{"formula": "amorphous oxide of Ga and Zn in the atomic ratio 5:1", "case": "O atom (bonded to 3 Ga and 1 Zn; 4.00 Å from the defect) at interstitial H (charge +1; as a hydroxyl; nearest metals Ga at 2.5 Å, Zn at 2.6 Å, Ga at 2.8 Å, Ga at 3.4 Å and Zn at 3.5 Å)", "xc": "HSE06 on r²SCAN geometries", "remark": "such values missed their lab check; a learned potential made the glass; includes a lasting rearrangement of the glass", "nuclear quadrupole coupling constant C_Q of ¹⁷O [MHz]": -1.85}
{"formula": "amorphous InGaZnO4 generated with a cooling rate of 3 K/ps", "case": "O atom (bonded to 1 In and 4 Zn; 2.69 Å from the defect) at an O vacancy (charge +2; the missing O was bonded to 1 In, 1 Ga and 1 Zn; nearest metals Ga at 2.2 Å, In at 2.3 Å, Zn at 2.3 Å, Zn at 2.7 Å and Zn at 3.2 Å)", "xc": "LAK on r²SCAN geometries", "remark": "such values missed their lab check; a learned potential made the glass; the sign means little, as η is near 1", "nuclear quadrupole coupling constant C_Q of ¹⁷O [MHz]": -2.68}
{"formula": "In-Ga-Zn oxide (amorphous, 2:2:1 metal atomic ratio)", "case": "O atom (bonded to 3 In and 1 Zn at 2.09 to 2.26 Å), quenched structure 4, no defects", "xc": "r2SCAN meta-GGA", "remark": "such values missed their lab check; a learned potential made the glass; the sign means little, as η is near 1", "nuclear quadrupole coupling constant C_Q of ¹⁷O [MHz]": -1.88, "quadrupolar asymmetry": 0.94}
{"formula": "amorphous oxide of In and Ga in the atomic ratio 1:1", "case": "O atom (bonded to 1 In and 2 Ga at 1.87 to 2.07 Å), quenched structure 3, no defects", "xc": "LAK on r²SCAN geometries", "remark": "such values missed their lab check; a learned potential made the glass", "nuclear quadrupole coupling constant C_Q of ¹⁷O [MHz]": 4.71}
{"formula": "In-Ga-Zn oxide (amorphous, 1:1:4 metal atomic ratio)", "case": "O atom (bonded to 2 In, 1 Ga and 1 Zn at 1.92 to 2.29 Å), quenched structure 3, no defects", "xc": "r²SCAN with semicore states", "remark": "such values missed their lab check; a learned potential made the glass", "nuclear quadrupole coupling constant C_Q of ¹⁷O [MHz]": -2.29}
{"formula": "amorphous In-Ga oxide (In:Ga = 1:5)", "case": "O atom (bonded to 1 In and 3 Ga; 2.61 Å from the defect) at an O vacancy holding one H (charge +1; as H on metal; the missing O was bonded to 1 In and 2 Ga; nearest metals Ga at 1.8 Å, In at 2.2 Å, Ga at 2.3 Å, Ga at 3.4 Å and Ga at 3.7 Å)", "xc": "r2SCAN meta-GGA", "remark": "such values missed their lab check; a learned potential made the glass", "nuclear quadrupole coupling constant C_Q of ¹⁷O [MHz]": 2.35, "quadrupolar asymmetry": 0.71}
{"formula": "amorphous In-Ga-Zn oxide (In:Ga:Zn = 3:2:1)", "case": "O atom (bonded to 2 In and 1 Ga; 3.45 Å from the defect) at interstitial H (charge -1; as a hydroxyl; nearest metals Ga at 2.4 Å, In at 2.8 Å, In at 2.9 Å, In at 3.1 Å and Ga at 3.1 Å)", "xc": "LAK on r²SCAN geometries", "remark": "such values missed their lab check; a learned potential made the glass; metals trap two of the electrons, and in HSE06 such forms are almost never as stable as charge +1; includes a lasting rearrangement of the glass", "nuclear quadrupole coupling constant C_Q of ¹⁷O [MHz]": 4.62}
{"formula": "glassy In2O3", "case": "O atom (bonded to 4 In at 2.18 to 2.33 Å) (the lower in coupling of 2 such), quenched structure 1, no defects", "xc": "r2SCAN meta-GGA", "remark": "such values missed their lab check; a learned potential made the glass; the sign means little, as η is near 1", "nuclear quadrupole coupling constant C_Q of ¹⁷O [MHz]": -2.64, "quadrupolar asymmetry": 0.96}
{"formula": "amorphous In-Ga-Zn oxide (In:Ga:Zn = 3:1:2)", "case": "O atom (bonded to 2 Ga and 1 Zn; 2.99 Å from the defect) at an O vacancy holding one H (charge +1; as H on metal; the missing O was bonded to 2 In and 2 Zn; nearest metals Zn at 1.8 Å, In at 2.1 Å, In at 2.5 Å, Zn at 2.6 Å and In at 3.1 Å)", "xc": "LAK on r²SCAN geometries", "remark": "such values missed their lab check; a learned potential made the glass", "nuclear quadrupole coupling constant C_Q of ¹⁷O [MHz]": 4.99}
{"formula": "In-Ga-Zn oxide (amorphous, 4:2:3 metal atomic ratio)", "case": "O atom (bonded to 1 In and 3 Zn; 2.68 Å from the defect) at an O vacancy (charge 0; the missing O was bonded to 3 In; nearest metals In at 1.5 Å, In at 2.1 Å, In at 2.5 Å, Zn at 2.8 Å and Zn at 3.3 Å)", "xc": "r2SCAN meta-GGA", "remark": "such values missed their lab check; a learned potential made the glass", "nuclear quadrupole coupling constant C_Q of ¹⁷O [MHz]": 0.97, "quadrupolar asymmetry": 0.82}
{"formula": "amorphous Ga-Zn oxide (Ga:Zn = 1:5)", "case": "O atom (bonded to 1 Ga and 2 Zn at 1.81 to 2.01 Å), defect-free, quenched sample 2", "xc": "LAK on r²SCAN geometries", "remark": "such values missed their lab check; a learned potential made the glass", "nuclear quadrupole coupling constant C_Q of ¹⁷O [MHz]": 4.13}
{"formula": "glassy Ga2O3", "case": "O atom (bonded to 3 Ga; 2.45 Å from the defect) at an O vacancy (charge 0; the missing O was bonded to 4 Ga; nearest metals Ga at 1.5 Å, Ga at 1.8 Å, Ga at 2.3 Å, Ga at 2.3 Å and Ga at 3.4 Å)", "xc": "LAK on r²SCAN geometries", "remark": "such values missed their lab check; a learned potential made the glass", "nuclear quadrupole coupling constant C_Q of ¹⁷O [MHz]": 4.15}